Simulation summary

When ordered Na₀.₅Li₀.₅Si₂N₃ [No. 8] is calculated with r2SCAN+D3(BJ), the direction-averaged hole mass mh (harmonic mean) is 2.217 mₑ and the mixing enthalpy with respect to Cmc21 NaSi₂N₃ and Cmc21 LiSi₂N₃ is 12.80 meV/atom. We ran r2SCAN+D3(BJ) on Bi₂Sb₄Se₆Te₃ [No. 12] and found that its direction-averaged hole mass mh (harmonic mean) is 0.312 mₑ. We ran DFT (PBEsol) on TiSiN₂O [No. 9] (remark: doubtful) and found that its direction-averaged hole mass mh (harmonic mean) is 2.187 mₑ and its maximum phonon frequency at Γ (simulation cell) is 949.2 1/cm. When PdPt₃Se₄S₄ [No. 2] is calculated with DFT (PBEsol), the direction-averaged hole mass mh (harmonic mean) is 0.665 mₑ and the mixing enthalpy with respect to P21/c PdSeS and P21/c PtSeS is -0.241 meV/atom. When InGaAlAs₃ [No. 44] is calculated with PBEsol+D3, the direction-averaged hole mass mh (harmonic mean) is 0.090 mₑ. We ran DFT (PBEsol) on ordered MgSn₂.₅Ge₀.₅O₄ [No. 6] and found that its direction-averaged hole mass mh (harmonic mean) is 6.830 mₑ. When a sheet of 2H-MoTe2 [P63/mmc] (2 layers) is calculated with DFT-LDA (remark: doubtful), the direction-averaged hole mass mh (harmonic mean) is 7.592 mₑ. When K₄SeS₄ [No. 215] is calculated with DFT (PBE) (remark: doubtful), the direction-averaged hole mass mh (harmonic mean) is 4.059 mₑ.